First-principles data

Ba₃Cu₆Ge₂Si (C2/m, no. 12), +1.5% isotropic strain within the (001) plane
functional: DFT-PBEsol
remark: doubtful
energy difference ΔE with respect to the unstrained lattice: 5.574 meV/atom

AlBr₁₂In₃ (C2, no. 5), +2.4% isotropic strain within the (100) plane
functional: r²SCAN+D3(BJ)
computed energy gap: 2.99 eV

C5OsSe5 (C2/c)
functional: rVV10
hole effective mass (harmonic mean over directions): 1.065 mₑ

Cl₈Sn₃ (P2₁/c, no. 14)
functional: r²SCAN+rVV10
avg. 1NN shell distance (Cl site): 2.519 Å

BaCoGe₂Pb (I4mm, no. 107), fixed BaPbRhGe₂ cell
functional: DFT-r2SCAN
average distance from each atom to its closest neighbor: 2.718 Å
⟨d⟩ from the Co site to its 5 NNs: 2.522 Å

F₆TiY (Fm-3m, no. 225), +0.5% isotropic strain within the (110) plane
functional: DFT-PBEsol
volume per atom: 17.6 Å^3/atom

FrKNaSb (P-3m1, no. 164)
functional: vdW-DF-cx
volume per atom: 42.1 Å^3/atom

AlH2Br (C2/m)
functional: TPSSh
computed energy gap: 5.56 eV

HfHgGa2 (P4/mmm)
functional: DFT-PBEsol
volume per atom: 17.9 Å^3/atom

Sc2HfNiCu2Al3 (Amm2)
functional: MS-PBEl
remark: doubtful: it includes the strain energy of another functional's geometry
formation enthalpy: -0.53 eV/atom

Ni₂Pt₂W (C2/m, no. 12)
functional: DFT-r2SCAN
density of electronic states g(E) within roughly 0.2 eV on either side of the Fermi level: 0.730 states/eV per atom

Ni3Ag2PtCu9 (Cm)
functional: PET-OMat-S (machine-learned potential)
bulk modulus B: 148 GPa

F₆FeNb (Fm-3m, no. 225), collinear AFM, moments changing sign from one (001) plane to the next
functional: vdW-DF2
remark: doubtful: it includes the strain energy of another functional's geometry
total energy with respect to the ferromagnetically initialised solution: 76.45 meV per Fe atom

C2H3N (P21/c), at 3 GPa
functional: DD-r²SCANH
computed energy gap: 9.87 eV

PtSbS (P213), at 2 GPa
functional: DFT (LDA)
volume per atom: 18.9 Å^3/atom

PbAl2ZrO6 (Amm2)
functional: DFT-r2SCAN
strong-absorption onset (α = 10 μm⁻¹): 4.625 eV
R(589 nm): 14.18 %
real refractive index (589 nm): 2.208
optical extinction coefficient at a wavelength of 589 nm: 0.000
real refractive index (193 nm): 2.567
optical extinction coefficient at a wavelength of 193 nm: 0.888